a collision-limit estimate on PBE0-D3(BJ) gives the gas-phase reaction TeMe2 → TeMe + Me (remark: not checked against measurements; spin-orbit coupling is treated only roughly) an upper-bound log10 k(p→∞) at 200 °C, with k in s⁻¹ of -6.4, an upper-bound log10 k(p→∞) at 300 °C, with k in s⁻¹ of -2.2 and an upper-bound log10 k(p→∞) at 400 °C, with k in s⁻¹ of 0.7.

a collision-limit estimate on ωB97M(2)//PBE0-D3(BJ) predicts that the gas-phase reaction ZnH(OiPr) → ZnH + OiPr (remark: not checked against measurements) has an upper-bound log10 k(p→∞) at 200 °C, with k in s⁻¹ of -24.0, an upper-bound log10 k(p→∞) at 300 °C, with k in s⁻¹ of -16.7 and an upper-bound log10 k(p→∞) at 400 °C, with k in s⁻¹ of -11.5.

a collision-limit estimate on ωB97M(2)//PBE0-D3(BJ) gives the gas-phase reaction HfCp2(OtBu)2 → HfCp2(OtBu) + OtBu (remark: not checked against measurements) an upper-bound log10 k(p→∞) at 200 °C, with k in s⁻¹ of -26.6, an upper-bound log10 k(p→∞) at 300 °C, with k in s⁻¹ of -18.3 and an upper-bound log10 k(p→∞) at 400 °C, with k in s⁻¹ of -12.5.

a collision-limit estimate on ωB97M(2)//PBE0-D3(BJ) gives the gas-phase reaction Si(OMe)3(Me-amd) → Si(OMe)3 + Me-amd (Me-amd: N,N'-dimethylacetamidinato) (remark: not checked against measurements) an upper-bound log10 k(p→∞) at 200 °C, with k in s⁻¹ of -27.5, an upper-bound log10 k(p→∞) at 300 °C, with k in s⁻¹ of -19.1 and an upper-bound log10 k(p→∞) at 400 °C, with k in s⁻¹ of -13.2.

a collision-limit estimate on CCSD(T)//PBE0-D3(BJ) predicts that the gas-phase reaction SnCl2 → SnCl + Cl (remark: not checked against measurements; spin-orbit coupling is treated only roughly) has an upper-bound log10 k(p→∞) at 200 °C, with k in s⁻¹ of -25.3, an upper-bound log10 k(p→∞) at 300 °C, with k in s⁻¹ of -18.1 and an upper-bound log10 k(p→∞) at 400 °C, with k in s⁻¹ of -13.1.

a collision-limit estimate on PBE0-D3(BJ) gives the gas-phase reaction GeFCl3 → GeCl3 + F (remark: not checked against measurements) an upper-bound log10 k(p→∞) at 200 °C, with k in s⁻¹ of -35.3, an upper-bound log10 k(p→∞) at 300 °C, with k in s⁻¹ of -26.1 and an upper-bound log10 k(p→∞) at 400 °C, with k in s⁻¹ of -19.6.

a collision-limit estimate on ωB97M-V//PBE0-D3(BJ) gives the gas-phase reaction AlCl2(Me-amd) → AlCl(Me-amd) + Cl (Me-amd: N,N'-dimethylacetamidinato) (remark: not checked against measurements; a structure keeps a stray imaginary mode) an upper-bound log10 k(p→∞) at 200 °C, with k in s⁻¹ of -41.6, an upper-bound log10 k(p→∞) at 300 °C, with k in s⁻¹ of -31.4 and an upper-bound log10 k(p→∞) at 400 °C, with k in s⁻¹ of -24.2.

a collision-limit estimate on PBE0-D3(BJ) gives the gas-phase reaction Zr(MeCp)Br3 → Zr(MeCp)Br2 + Br (remark: not checked against measurements) an upper-bound log10 k(p→∞) at 200 °C, with k in s⁻¹ of -25.6, an upper-bound log10 k(p→∞) at 300 °C, with k in s⁻¹ of -18.1 and an upper-bound log10 k(p→∞) at 400 °C, with k in s⁻¹ of -12.8.

a collision-limit estimate on ωB97M(2)//PBE0-D3(BJ) predicts that the gas-phase reaction SnMe3(hfac) → SnMe3 + hfac (hfac: hexafluoroacetylacetonato) (remark: not checked against measurements) has an upper-bound log10 k(p→∞) at 200 °C, with k in s⁻¹ of -19.9, an upper-bound log10 k(p→∞) at 300 °C, with k in s⁻¹ of -12.9 and an upper-bound log10 k(p→∞) at 400 °C, with k in s⁻¹ of -8.0.

a collision-limit estimate on CCSD(T)//PBE0-D3(BJ) predicts that the gas-phase reaction [In(SH)3]2 → 2 In(SH)3 (remark: not checked against measurements) has an upper-bound log10 k(p→∞) at 200 °C, with k in s⁻¹ of 5.7, an upper-bound log10 k(p→∞) at 300 °C, with k in s⁻¹ of 8.0 and an upper-bound log10 k(p→∞) at 400 °C, with k in s⁻¹ of 9.6.

a collision-limit estimate on r²SCAN-D4//PBE0-D3(BJ) predicts that the gas-phase reaction InCl2(OtBu) → InCl2 + OtBu (remark: not checked against measurements) has an upper-bound log10 k(p→∞) at 200 °C, with k in s⁻¹ of -10.6, an upper-bound log10 k(p→∞) at 300 °C, with k in s⁻¹ of -5.3 and an upper-bound log10 k(p→∞) at 400 °C, with k in s⁻¹ of -1.6.

a collision-limit estimate on ωB97M-V//PBE0-D3(BJ) predicts that the gas-phase reaction [Sc(OH)3]2 → 2 Sc(OH)3 (remark: not checked against measurements; unsure, as CCSD(T) disagrees) has an upper-bound log10 k(p→∞) at 200 °C, with k in s⁻¹ of -10.3, an upper-bound log10 k(p→∞) at 300 °C, with k in s⁻¹ of -5.2 and an upper-bound log10 k(p→∞) at 400 °C, with k in s⁻¹ of -1.6.